Simulation summary

Q: What does DFT (r2SCAN) give for CaMg4Ag2 (P42/mnm)?
A: The atomic volume is 22.6 Å^3/atom.

Task: estimate the DFT (r2SCAN) result for Ti2MoIn (P4/mmm).
Answer: shear modulus 62 GPa and elastic modulus (E) 162 GPa